First-principles data

## phosphorus migrating across the O–Si(IV)–O unit around site 79 in SiO2 glass (model A, 137° and 138° Si–O–Si bridges)
HSE06 results
ΔE_f referenced to the same atom in the Si crystal: 2.69 eV
energy difference for the hop (final minus initial): -0.0375 eV
activation energy for migration: 1.47 eV

## interfacial Si diffusion step in Si(001)/SiO2 model A (route Si²⁺–O–Si⁴⁺, across #19, θ(Si–O–Si) = 144°)
HSE06 results
ΔE_f referenced to the same atom in the Si crystal: 4.25 eV
energy difference for the hop (final minus initial): -0.116 eV
activation energy for migration: 0.867 eV